- CaIr5Zn7 (space group Imm2): r2SCAN (remark: metallic, and in good metals electrons carry most of the heat) ratio of bulk to shear moduli (K/G) 2.50, compressional wave velocity 4.41 km/s, transverse speed of sound 2.25 km/s, mean sound velocity v_m 2.52 km/s, Debye temperature (Θ_D) 300 K, glass limit of κ_lat 0.79 W/(m K)
- monoclinic CsSrTaSe4 (space group No. 11): r2SCAN+rVV10 E above hull 13 meV atom⁻¹, atomisation energy per atom 4.63 eV atom⁻¹, density 5.00 g/cm^3, ΔE_f with SOC -1.510 eV atom⁻¹
- hexagonal PtAl6Si2 (space group No. 189): r2SCAN heat of formation -0.24 eV atom⁻¹
- RbFeInF6 (space group C2): r2SCAN+U Fe local moment 3.50 μ_B
- monoclinic MnP4O11 (space group No. 14): r2SCAN+U density 2.68 g/cm^3
- RbGe2SbCl8 (space group P-1): r2SCAN+rVV10 E above hull 71 meV atom⁻¹, atomisation energy per atom 3.04 eV atom⁻¹, density 3.09 g/cm^3, ΔE_f with SOC -1.184 eV atom⁻¹
- rhombohedral CaMgTe2 (space group No. 166): r2SCAN+rVV10 average partial charge on calcium by Bader partitioning 1.46 e, average partial charge on magnesium by Bader partitioning 1.65 e, average partial charge on tellurium by Bader partitioning -1.56 e
- tetragonal Rb2AmP4O12 (space group No. 82): r2SCAN saturation magnetisation μ_0M_s 0.27 T
- cubic PaPdCu4 (space group No. 216): r2SCAN interband imaginary permittivity ε″ at 0.5 eV 43, interband imaginary permittivity ε″ at 0.75 eV 26, interband imaginary permittivity ε″ at 1 eV 25, interband imaginary permittivity ε″ at 1.25 eV 24, interband imaginary permittivity ε″ at 1.5 eV 22, interband imaginary permittivity ε″ at 2 eV 18
- trigonal YSc2As3 (space group No. 164): r2SCAN real permittivity ε′ at 633 nm 8.6, imaginary permittivity ε″ at 633 nm 13
- tetragonal Fe2Si (space group No. 123): r2SCAN Fe 3d projected DOS at the Fermi level (states/eV per Fe atom) 0.63, Si 3p projected DOS at the Fermi level (states/eV per Si atom) 0.077
- monoclinic Sc2RhAu6 (space group No. 12): r2SCAN calculated bandgap 0.00 eV
- hexagonal Hf4AlC2P (space group No. 187): r2SCAN reflectance at 450 nm 44 %, reflectance at 550 nm 44 %, reflectance at 633 nm 50 %, reflectance at 650 nm 50 %
- NaPuSiS4 (space group P-1): r2SCAN shifted to the HSE06 gap n(589 nm) at 27° from c 2.10, RI at 589 nm (vibration direction 24° from b) 2.20, n(589 nm) at 6° from the a axis 2.24
- monoclinic CsSr(N3)3 (space group No. 15): r2SCAN E above hull 36 meV atom⁻¹, atomisation energy per atom 4.36 eV atom⁻¹, density 3.15 g/cm^3
- cubic ordered Ga0.75Al0.25Sb (space group No. 215): r2SCAN+rVV10 per-atom electron population of the occupied Ga(4s) states 1.1, occupied Ga 4s band centre relative to the VBM -6.95 eV, per-atom electron population of the occupied Ga(4p) states 2.0, per-atom electron population of the occupied Al(3p) states 1.9, per-atom electron population of the occupied Sb(5s) states 1.4, occupied Sb 5s band centre relative to the VBM -9.63 eV
- rhombohedral Ni3Zn2P (space group No. 166): r2SCAN unscreened Drude plasma energy 4.65 eV, smallest principal value of unscreened ħω_p 3.52 eV, lowest-energy plasmon 19.44 eV, plasmonic quality factor −ε_1/ε_2 at 633 nm 0.33, solar absorptance α_s (opaque) 41 %, visible light transmittance of a 10 nm film 29 %
- Ti6MnRu5 (space group Immm): r2SCAN average partial charge on titanium by Bader partitioning 1.40 e, average partial charge on manganese by Bader partitioning -0.79 e, average partial charge on ruthenium by Bader partitioning -1.52 e
- rhombohedral BaSrBiSbO6 (space group No. 146): r2SCAN electric field gradient V_zz at Ba 6.80 ×10²¹ V/m², EFG asymmetry parameter η at the Ba site 0.00, absolute value of the nuclear quadrupole coupling constant of barium 38.8 MHz, highest Ba NQR frequency 19.4 MHz, electric field gradient V_zz at Sr 4.57 ×10²¹ V/m², EFG asymmetry parameter η at the Sr site 0.00
- trigonal RbTlMo2O8 (space group No. 164): r2SCAN cell volume per atom 19.5 Å³ per atom
- CuAu5In2 (space group Pbam): r2SCAN reflectance at 450 nm 64 %, reflectance at 550 nm 71 %, reflectance at 633 nm 75 %, reflectance at 650 nm 75 %
- orthorhombic Mg2Ag7Sn2Sb (space group No. 65): r2SCAN ρλ along the worst axis 23.5 ×10⁻¹⁶ Ω m²
- NaCrPaS4 (space group Imma): r2SCAN Cr spin moment magnitude (with SOC) 3.14 μ_B, Pa spin moment magnitude (with SOC) 0.44 μ_B, total spin magnetization with SOC 3.93 μB per formula unit
- orthorhombic Rb2CaPbSb2 (space group No. 72), 121Sb Mössbauer resonance: r2SCAN+rVV10 Sb Mössbauer isomer shift with respect to InSb 0.27 mm/s, signed quadrupole coupling constant (QCC) of Sb -7.71 mm/s, electric field gradient V_zz at Sb 17.6 ×10²¹ V/m², EFG asymmetry parameter η at the Sb site 0.95